When RbBiZn2Br8 (R-3) is calculated with r²SCAN+rVV10, the volume is 32 Å³/atom.

When KTlZnI4 (P2_1/m) is calculated with r²SCAN+rVV10, the field gradient Vzz (K) is 0.73 ×10²¹ V/m², the field gradient's asymmetry (K) is 0.90, the quadrupole coupling size (K) is 1.07 MHz, the highest NQR line (K) is 0.604 MHz, the field gradient Vzz (Tl) is -4.19 ×10²¹ V/m² and the field gradient's asymmetry (Tl) is 0.45.